First-principles data

tetragonal In2Ni9Sm (P4/mbm) was studied in r²SCAN, where its avg. Bader vol. (Sm) equals 17.1 Å³, its avg. Bader vol. (Ni) equals 12.5 Å³ and its avg. Bader vol. (In) equals 16.2 Å³. Within r²SCAN, hexagonal Sn2NiTi6 (P-62m) is found to have a magnitude of the spin contribution to the nickel magnetic moment in the presence of SOC of 0.22 μB. Within r²SCAN, rhombohedral PaK2Te3O12 (R-3m) is found to have an unscreened plasma energy of the conduction electrons of 2.01 eV, a smallest principal value of unscreened ħω_p of 0.32 eV, a first (lowest) plasmon energy of 1.27 eV, an interband transition threshold of 3.30 eV, a photon-energy span of the clear window above the plasmon of 2.03 eV and a solar absorptance of an opaque sample of 79 %. monoclinic Nb5HfC4 (C2/m) was studied in r²SCAN, where its 5d-projected electron count per Hf site in the occupied bands equals 2.9, its 4d-projected electron count per Nb site in the occupied bands equals 4.0, its Nb 4d-band center vs. E_F (occupied states) equals -2.85 eV, its 2p-projected electron count per C site in the occupied bands equals 3.2 and its C 2p-band center vs. E_F (occupied states) equals -4.10 eV. (I2)(AsF6) (C2/m) was studied in r2SCAN+rVV10, where its calculated spin-orbit-corrected direct band-gap energy equals 0.69 eV. Within r²SCAN, Y3RhPd2Sn3 (P-62m) is found to have a size of the Pd NMR quadrupolar coupling C_Q of 235 MHz, a highest Pd NQR frequency of 70.6 MHz, a Sn-site V_zz of -4.85 ×10²¹ V/m² and a (V_xx − V_yy)/V_zz at the Sn site of 0.07. Within r2SCAN+U, triclinic V3NbMn2O12 (P1) is found to have an elastic stiffness constant C11 of 165 GPa, an elastic stiffness constant C12 of 55.3 GPa, an elastic stiffness constant C13 of 91.7 GPa, an elastic stiffness constant C22 of 122 GPa, an elastic stiffness constant C23 of 72.4 GPa and an elastic stiffness constant C33 of 233 GPa. Within r²SCAN, tetragonal SnIn3La4 (I4/mmm) is found to have an Im ε_inter at ħω = 3 eV of 9.8 and an Im ε_inter at ħω = 5 eV of 5.8. triclinic C7H14F3O3STe2 (P-1) was studied in r2SCAN+rVV10, where its S-site V_zz equals 2.41 ×10²¹ V/m², its (V_xx − V_yy)/V_zz at the S site equals 0.02, its size of the S NMR quadrupolar coupling C_Q equals 4.04 MHz and its highest S NQR frequency equals 2.02 MHz. Within r²SCAN, monoclinic Cu2SiS3 is found to have a bulk modulus K of 89 GPa. tetragonal Al3Ru2Mg (P4/mmm) was studied in r²SCAN, where its 4d-projected electron count per Ru site in the occupied bands equals 7.7, its Ru 4d-band center vs. E_F (occupied states) equals -2.34 eV, its 3p-projected electron count per Al site in the occupied bands equals 2.2 and its Al 3p-band center vs. E_F (occupied states) equals -3.66 eV. orthorhombic EuRbSiS4 (P212121) was studied in r2SCAN+rVV10, where its atomic volume equals 26.1 Å3/atom. Within r²SCAN, trigonal Ag3Rh2Mg4 (P-3m1) is found to have an elastic stiffness constant C11 of 168 GPa, an elastic stiffness constant C12 of 72.2 GPa, an elastic stiffness constant C13 of 54.5 GPa, an elastic stiffness constant C33 of 172 GPa, an elastic stiffness constant C44 of 37.9 GPa and an elastic stiffness constant C14 of -23.0 GPa. hexagonal Co19Zr5P12 (P-62m) was studied in r²SCAN, where its shortest Co–P bond length equals 2.08 angstrom and its shortest Zr–P bond length equals 2.74 angstrom. tetragonal ZrCaAs (I4/mmm) was studied in r²SCAN, where its average interband ε₂ between 800 and 2500 nm equals 16. Within r2SCAN+U shifted to the HSE06 gap, orthorhombic V2TaMnO8 (Cmmm) is found to have a refractive index n along [100] at λ = 589 nm of 3.27, a RI at 589 nm (along b) of 3.10 and a refractive index along the c axis at 589 nm of 2.77.